Within DFT (PBEsol), the point defect N_S in beta-HgS (F-43m) (1 in 16) is found to have a substitution energy of 3.29 eV. Rh substituting for Bi in rhombohedral Bi (R-3m) (1 in 32) was studied in r2SCAN+SOC (remark: doubtful), where its density of states within about 0.4 eV of the Fermi energy equals 0.347 states/eV per atom. Within HSE06 hybrid DFT, RbK2V3Cl18 (Imm2) (remark: doubtful: it includes the strain energy of another functional's geometry) is found to have a KVCl6–RbVCl6 mixing energy (F-43m endmembers as reference) of 0.016 meV per atom. Within HSE06 hybrid DFT, MoAlN2 (P3m1) (remark: doubtful: it includes the strain energy of another functional's geometry) is found to have an E_f of -0.56 eV per atom. A (010) slab of CsPdBr3 (C2/m) (5.4 Å film) was studied in HSE06 hybrid DFT, where its average distance from each atom to its closest neighbor equals 2.684 Å, its slab thickness d between the centres of the outermost atoms equals 3.457 Å and its minimum atomic pair distance r_min equals 2.421 Å. Au3AgSn2 (Cmcm) was studied in DFT (PBEsol), where its E_f equals -0.09 eV per atom. Within OFR2, CaAg3Ga3 (P21/m) (remark: doubtful: it includes the strain energy of another functional's geometry) is found to have an E_f of -0.23 eV per atom. ordered MoS1.5Se0.5 (R3m) was studied in r2SCAN+D3(BJ), where its cell parameter a equals 3.203 Å and its c lattice constant equals 74.83 Å. Within DFT (PBEsol), a (110) slab of MoRu2Ni2 (I4mm) (7.4 Å film) is found to have an E_surf of 2.89 J/m2. Within HISS+SOC, VCo2Si3 (R3m) is found to have a density of states within about 0.4 eV of the Fermi energy of 0.270 states/eV per atom. Within mTASK, the point defect Sb_P (site 3 of 3) in Ga2Al4P3As3 (Cm) (1 in 6) is found to have a calculated largest energy gap near the Fermi level of 2.320 eV and a calculated highest occupied to lowest unoccupied eigenvalue gap of 2.320 eV. Within PBEsol+DMFT, CrPdPt2 (P4/mmm) is found to have a maximum dynamically screened moment of a d shell in the paramagnetic state of 3.521 Bohr magnetons and a largest unscreened (instantaneous) d-shell local moment of 3.764 Bohr magnetons. The point defect Hg_Al (11-fold site) in δ-Al3Ni2 (1 in 18) was studied in r2SCAN meta-GGA, where its density of states within about 0.4 eV of the Fermi energy equals 0.293 states/eV per atom. The point defect S_Cl in Fr2TaCl6 (Fm-3m) (1 in 24) was studied in PET-MAD-S 1.6 (machine-learned potential), where its substitution energy equals -0.05 eV. A (100) slab of ordered ScSe0.8S0.2 (I4/m) (8.5 Å film) was studied in r2SCAN meta-GGA, where its E_surf equals 0.80 J/m2. MoFe2Pt3 (P4/mmm) was studied in WC (remark: doubtful: it includes the strain energy of another functional's geometry), where its E_f equals -0.26 eV per atom. YCu4P2 (P42/mnm) was studied in DFT (PBEsol), where its elastic modulus C33 equals 246.8 GPa, its elastic modulus C44 equals 69.66 GPa, its Poisson's ratio (Voigt–Reuss–Hill average) equals 0.295, its polycrystalline longitudinal sound velocity equals 5.722 km/s, its transverse elastic wave velocity in the polycrystal equals 3.085 km/s and its θD^el equals 428.8 K. The point defect Mn_Pd in PdTe5 (P2/m) (1 in 4) was studied in DFT (PBEsol), where its substitution energy equals 0.80 eV. The neutral point defect In_Pd in Zr2PtPdCu2In2 (P-4m2) (32-atom cell) was studied in DFT (PBEsol), where its density of states within about 0.4 eV of the Fermi energy equals 0.315 states/eV per atom. Within HSE06 hybrid DFT, the point defect Cu_Ti (15-fold site) in Ti5Ge3 (P63/mcm) (1 in 20) is found to have a substitution energy of 1.90 eV. Within N12, the point defect La_Sr (site 2 of 2) in Sr2ZnAl3 (Cm) (1 in 8) is found to have a density of states within about 0.4 eV of the Fermi energy of 0.443 states/eV per atom. A neutral H interstitial in AsOF (P21) (36-atom cell) was studied in HSE06+D3(BJ) (remark: doubtful), where its calculated largest energy gap near the Fermi level equals 2.515 eV. ordered Ba0.5Sr0.5HBr2 (Pm) was studied in PET-OMAD-S+D3(BJ) (machine-learned potential), where its E_f equals -1.85 eV per atom. Within r2SCAN meta-GGA, Zr4C2NO (Cmmm) is found to have a transverse elastic wave velocity in the polycrystal of 4.788 km/s and a θD^el of 678.8 K. Within AM05, the point defect Ga_Al (site 2 of 4) in ordered In0.2Al0.8P0.2As0.8 (Imm2) (1 in 20) (remark: doubtful: it includes the strain energy of another functional's geometry) is found to have a substitution energy of 0.19 eV. Nb2Co (I4/mcm) was studied in r2SCAN+rVV10, where its volume per atom equals 15.3 Å³/atom. Within MACE-MPA-0 (machine-learned potential), Nb2WSiGe (Pmc21) is found to have a K0 of 212 GPa. Pd5Te (C2/m) was studied in HSEsol, where its density of states within about 0.4 eV of the Fermi energy equals 0.393 states/eV per atom. Within r2SCAN+D3(BJ), the neutral point defect V_Se in ordered NbS0.5Se0.5Te (P3m1) (24-atom cell, from the pure elements) (remark: doubtful: the cells may differ in a second way, such as a distortion that only some of them made, so their differences needn't come from the stated change) is found to have a defect formation energy of 2.60 eV. Within DFT (PBEsol), a neutral Mo vacancy (next to 2 Ir, 10 Mo and 2 Pt) in Mo12Ir2PtAl (Pmm2) (32-atom cell, from the pure elements) is found to have a defect formation energy of 2.40 eV. V2Ni3 (Cmcm) was studied in r2SCAN meta-GGA, where its E_f equals -0.18 eV per atom. Within MS1, a (100) slab of BaPt2Al2 (P4/nmm) (6.6 Å film) (remark: doubtful: it includes the strain energy of another functional's geometry) is found to have an E_surf of 0.89 J/m2.